Calculated properties

LAK gives Mg2La3YO8 (space group Amm2) an electron band mass of 0.56 m0.
GAM predicts that Co2Pd6Ni (space group Fmmm) has a magnetic moment per atom of 0.78 μB/atom.
SevenNet-l3i5 (machine-learned potential) predicts that TlYbF3 (space group Pm-3m) has a volume of 17.7 Å³ per atom.
r2SCAN gives AsCl5 (space group P63/mmc) (on the lattice of SbCl5) (remark: doubtful) a hole conductivity effective mass (directional harmonic mean) of 5.359 m0.
HSE06 predicts that IrPb2 (space group Fm-3m) (on the lattice of IrSn2) has a calculated bandgap of 0.00 eV.
DSH gives C7H3F2N (space group P21/m) (at a pressure of 2 GPa) a calculated bandgap of 5.91 eV.
HSE06 gives beta-RbCrCl3 a length of lattice vector a of 12.41 Å, a cell parameter along the b axis of 7.111 Å, a c-axis length of 6.475 Å, a mass per unit volume of 2.850 g/cc, a mean nearest-neighbor separation of 2.577 Å and a conventional-cell β of 95.93 °.
HSE06 predicts that trimanganese silicide (space group Pm-3n) has a degree of spin polarisation around EF of -27.63 % and a maximum spin magnetic moment on a single atom of 4.048 Bohr magnetons. Experimentally, Mn3Si (D0_3, Fm-3m) has an ordered moment of 0.19 μB (for Mn, 4.2 K, B/D sites).
HSE06 gives Cd4HgSe2Te3 (space group R3m) (+3.6% uniaxial strain along [11-20]) an average lateral strain of -1.204 %.
LDA gives TlLiHgTe2 (space group I-4m2) a stiffness matrix element C13 of 24.02 GPa, a stiffness matrix element C33 of 62.95 GPa, a stiffness matrix element C44 of 4.04 GPa and a νH of 0.378.
PET-OMat-S (machine-learned potential) predicts that La3VSb5 (space group P63/mcm) has a volume of 27.5 Å³ per atom.
PBEsol predicts that In6TaVO8 (space group Pmm2) (+0.8% biaxial strain parallel to (001)) has a volume of 18.6 Å³ per atom.
HSE06 predicts that MgSiSe3 (space group C2/c) (remark: doubtful: it includes the strain energy of another functional's geometry) has a formation energy per atom of -0.79 eV atom⁻¹.
B1WC gives Mg2ZnCdO4 (space group P1) (ordered P1 structure) (remark: doubtful: it includes the strain energy of another functional's geometry) an energy difference ΔE with respect to the C2/m ordered configuration of 1.159 meV per atom.
PBEsol predicts that Ge6Si5C5 (space group Cm) has a shortest Si–neighbor distance in the first coordination shell of 1.860 Å and a distance from Si to its farthest first-shell neighbor of 1.952 Å.
B1WC gives CuAgCdSiSe2Te2 (space group Aem2) a calculated bandgap of 1.06 eV.